{"formula": "intermetallic Hg3PtSn8", "sg": "Pm-3m", "xc": "HSE", "lowest zone-center optical phonon frequency (negative if imaginary) [cm^-1]": 31.70}
{"formula": "intermetallic MgNiPd2", "sg": "P4/mmm", "xc": "r²SCAN", "lowest zone-center optical phonon frequency (negative if imaginary) [cm^-1]": 58.92}
{"formula": "RbCs2P (rubidium cesium phosphide)", "sg": "Fm-3m", "xc": "GGA-PBEsol", "lowest zone-center optical phonon frequency (negative if imaginary) [cm^-1]": 55.66, "Δn (n_e − n_o)": 0.000}
{"formula": "intermetallic Sc2RuNi", "sg": "P4/mmm", "xc": "vdW-DF3-opt1", "lowest zone-center optical phonon frequency (negative if imaginary) [cm^-1]": 140.9}